Calculated properties

| Formula | Space group | Theory | Hole conductivity effective mass (directional harmonic mean) [mₑ] |
|---|---|---|---|
| Ga2TeSe | C2/m | r²SCAN+D3(BJ) | 0.311 |